Within LDA, Ag substituting for Ni (site 3 of 4) in Co4Ni2Cu [P3m1] (25% Ag) is found to have a DOS within ~0.4 eV of EF of 1.082 states/eV per atom, a spin polarisation near the Fermi level of -46.77 %, a M_tot per cell of 13.92 Bohr magnetons and a highest spin moment of any atom of 1.591 Bohr magnetons.
Ru4RhAl5 [P4/mmm] was studied in r²SCAN+SOC (remark: doubtful: it includes the strain energy of another functional's geometry), where its formation energy equals -0.82 eV per atom.
Within PET-MAD-S 1.6 (machine-learned potential), In2ZrCl6 [C2/m] (remark: doubtful; without LO-TO splitting) is found to have a maximum zone-center phonon frequency (no LO-TO splitting) of 321 cm-1.
ordered SnS0.2Te0.8(11-20) surface [R-3m] (6.6-Å-thick slab) was studied in HSE06, where its computed minimum direct energy gap equals 0.588 eV.
NiAu4Zn3(110) surface [P4/mmm] (11.1-Å-thick slab) was studied in PET-OMat-S (machine-learned potential), where its surface energy per unit area equals 0.80 J/m^2.
Be substituting for Si in orthorhombic SiSe2 [Ibam] (1 in 12) was studied in HSE06+D3(BJ) (remark: doubtful: it includes the strain energy of another functional's geometry), where its energy of substitution equals 2.39 eV.
RuRh4Al5(110) surface [P4/mmm] (6.3-Å-thick slab) was studied in optB88-vdW (remark: doubtful: it includes the strain energy of another functional's geometry), where its surface energy per unit area equals 2.09 J/m^2.
A neutral Sc vacancy (next to 6 Sc and 6 Y) in Y5Sc3 [P4mm] (32-atom cell) was studied in r2SCAN, where its DOS within ~0.4 eV of EF equals 1.722 states/eV per atom.
In substituting for Al (next to 3 Al and 5 Au) in Sr2Au5Al5 [Pmmm] (1 in 10) was studied in PET-OMat-S (machine-learned potential), where its energy of substitution equals 0.42 eV.
A (10-10) film of WRu5 (about 8 Å thick ({11-20} on the underlying hexagonal axes), with Cu for the outermost Ru) was studied in r2SCAN, where its DOS within ~0.2 eV of EF equals 0.889 states/eV per atom.
Sc2CoGa [P4/mmm] was studied in r²SCAN+rVV10, where its DOS within ~0.4 eV of EF equals 0.441 states/eV per atom, its spin polarisation near the Fermi level equals 20.81 % and its highest spin moment of any atom equals 1.472 Bohr magnetons.
Neutral antisite Pd on the Al sublattice in SrPd2Al [P63/mmc] (32-atom cell, μi = μi(pure element)) was studied in PET-OMAD-S (machine-learned potential), where its formation energy equals 1.10 eV.
V4CrMn3 [P4/mmm] was studied in HSE06 (remark: doubtful: it includes the strain energy of another functional's geometry), where its formation energy equals 0.42 eV per atom.
Within PBEsol, La2Cu2O5(010) surface [Pbam] (15.6-Å-thick slab) is found to have a DOS within ~0.2 eV of EF of 0.320 states/eV per atom.
Within mBEEF, Ca3InO [Pm-3m] is found to have a volume per atom of 23.8 Å³ per atom.
ScAsS(100) surface [P4/nmm] (7.3-Å-thick slab) was studied in r2SCAN, where its average nearest-neighbor distance equals 2.497 Å, its distance between the top and bottom atomic planes of the slab equals 6.150 Å and its min. internuclear distance equals 2.462 Å.
Within PBEsol, MgAg2Cu [Fm-3m] is found to have an elastic tensor component C44 of 64.05 GPa and a VRH Poisson's ratio of 0.400.
Within MACE-MPA-0 (machine-learned potential), La2PdO2 [I4/mmm] is found to have a frequency of the lowest Γ-point optical mode (negative values denote imaginary frequencies) of 67.64 cm-1.
A neutral vacant S site (site 1 of 4) in Ti2TaMoS8 [Imm2] (24-site supercell) was studied in r²SCAN+D3(BJ), where its average outward relaxation of the first-neighbor shell around the defect equals 0.122 Å and its greatest distance moved by any host atom equals 0.355 Å.
V5Rh4Pd [P4/mmm] was studied in LDA (remark: doubtful: it includes the strain energy of another functional's geometry), where its formation energy equals -0.32 eV per atom.
Within HISS, IrCo5Al6 [Cmmm] is found to have a computed band-gap energy of 0.00 eV.
Within TM, Zr12V11BiC4 [R3m] is found to have a DOS within ~0.4 eV of EF of 1.233 states/eV per atom.
HfTi4C2N3 [R3m] was studied in HSE06, where its DOS within ~0.4 eV of EF equals 0.260 states/eV per atom.
A nanosheet of SnO2 [P-3m1] (layer count 1) was studied in r²SCAN+D3(BJ), where its cleavage energy Ecl equals 0.31 J/m^2.
Within LDA, Ti6CrGa5(001) surface [Immm] (6.0-Å-thick slab) is found to have a workfunction of 4.09 eV.
MgLuAlO4(11-20) surface [R3m] (8.4-Å-thick slab) was studied in HSE06, where its CBM depth below vacuum equals 1.58 eV.
Within vdW-DF3-opt1, CsZnAs(11-20) surface [P-6m2] (4.2-Å-thick slab) is found to have an ionization potential (IP) of 2.93 eV.
Within r²SCAN+rVV10, Ba2Au3SnSb4 [C222] is found to have a DOS within ~0.4 eV of EF of 0.317 states/eV per atom.
Within PBEsol, NbNiSi(100) surface [Pnma] (9.3-Å-thick slab) is found to have a surface energy per unit area of 3.18 J/m^2.
Within PBEsol, ordered Sr1.5Ca0.5Zn(110) surface [P4mm] (10.9-Å-thick slab) is found to have a workfunction of 2.78 eV.
V7Mo2(100) surface [C2/m] (13.5-Å-thick slab) was studied in HSE06, where its computed band-gap energy equals 0.00 eV.
Within HSE03, the (110) surface of ScZrRuFe [F-43m] (6.7 Å film) is found to have a net magnetic moment μ of 0.45 μB per atom.